{"compound": "Pb₅C₂Ge₃", "space_group": "#160", "system": "at 4 GPa", "method": "DFT-LDA", "mean density of states in a window of roughly ±0.2 eV centred on EF [states/eV per atom]": 0.164}
{"compound": "BaLaIn₂", "space_group": "#123", "method": "r2SCAN+SOC", "mean density of states in a window of roughly ±0.2 eV centred on EF [states/eV per atom]": 0.595, "mean magnitude of the group velocity on the Fermi surface [10⁵ m/s]": 4.760}
{"compound": "ZrLiSi", "space_group": "#187", "method": "HSE06 hybrid DFT", "mean density of states in a window of roughly ±0.2 eV centred on EF [states/eV per atom]": 0.428, "mean magnitude of the group velocity on the Fermi surface [10⁵ m/s]": 3.671, "GH [GPa]": 82.25, "VRH Young's modulus [GPa]": 196.4, "stiffness matrix element C11 [GPa]": 212.4, "stiffness matrix element C12 [GPa]": 37.56}
{"compound": "Rh₂ZnAl", "space_group": "#225", "system": "+2% uniaxial strain along [001], other dimensions held", "method": "HSE06 hybrid DFT", "mean density of states in a window of roughly ±0.2 eV centred on EF [states/eV per atom]": 0.222, "mean magnitude of the group velocity on the Fermi surface [10⁵ m/s]": 9.898, "strain energy Es [meV per atom]": 5.140, "uniaxial stress (+ tensile, − compressive) [GPa]": 6.064}
{"compound": "TiSTe", "space_group": "P-6m2", "method": "r2SCAN+D3(BJ)", "mean density of states in a window of roughly ±0.2 eV centred on EF [states/eV per atom]": 0.637, "near-EF spin polarization [%]": 24.43, "largest local magnetic moment (spin contribution) [Bohr magnetons]": 0.108}
{"compound": "MgScSi2", "space_group": "P4/mmm", "method": "AM05", "mean density of states in a window of roughly ±0.2 eV centred on EF [states/eV per atom]": 0.494, "mean magnitude of the group velocity on the Fermi surface [10⁵ m/s]": 6.129}
{"compound": "V₄CrFe", "space_group": "#123", "system": "+2% biaxial strain in the (001) plane", "method": "HSE06 hybrid DFT", "mean density of states in a window of roughly ±0.2 eV centred on EF [states/eV per atom]": 0.456, "strain energy Es [meV per atom]": 13.59, "mean in-plane stress (negative in compression) [GPa]": 8.736}
{"compound": "HfPd6Zn", "space_group": "P4/mmm", "method": "HISS", "mean density of states in a window of roughly ±0.2 eV centred on EF [states/eV per atom]": 0.356}
{"compound": "SnSi₄C", "space_group": "#44", "system": "at 12 GPa", "method": "r2SCAN+SOC", "mean density of states in a window of roughly ±0.2 eV centred on EF [states/eV per atom]": 0.206}
{"compound": "Ga₂NSb", "space_group": "#8", "method": "optB88-vdW", "mean density of states in a window of roughly ±0.2 eV centred on EF [states/eV per atom]": 0.186}
{"compound": "CaRu₂GeAs", "space_group": "#107", "system": "+1% biaxial strain in the (100) plane, other dimensions held", "method": "r2SCAN meta-GGA", "mean density of states in a window of roughly ±0.2 eV centred on EF [states/eV per atom]": 0.512, "strain energy Es [meV per atom]": 2.775, "mean in-plane stress (negative in compression) [GPa]": 2.411}
{"compound": "Ti₃S₃Se₂Te", "space_group": "#146", "system": "+3.6% uniaxial strain along [0001], other dimensions held", "method": "HSE06+D3(BJ)", "mean density of states in a window of roughly ±0.2 eV centred on EF [states/eV per atom]": 0.155, "strain energy Es [meV per atom]": 4.228, "uniaxial stress (+ tensile, − compressive) [GPa]": 1.722}
{"compound": "YPdAgGe₂", "space_group": "#119", "method": "PBEsol+SOC", "mean density of states in a window of roughly ±0.2 eV centred on EF [states/eV per atom]": 0.331}
{"compound": "Mo₇Rh", "space_group": "#123", "method": "HISS", "mean density of states in a window of roughly ±0.2 eV centred on EF [states/eV per atom]": 0.810}
{"compound": "VF₂Cl₂", "space_group": "#13", "system": "at 4.5 GPa", "method": "rVV10", "mean density of states in a window of roughly ±0.2 eV centred on EF [states/eV per atom]": 0.656, "near-EF spin polarization [%]": 100, "largest local magnetic moment (spin contribution) [Bohr magnetons]": 0.868}
{"compound": "ScZrCoZn", "space_group": "#99", "method": "r2SCAN meta-GGA", "mean density of states in a window of roughly ±0.2 eV centred on EF [states/eV per atom]": 0.617, "mean magnitude of the group velocity on the Fermi surface [10⁵ m/s]": 3.056, "near-EF spin polarization [%]": 1.81, "largest local magnetic moment (spin contribution) [Bohr magnetons]": 1.477}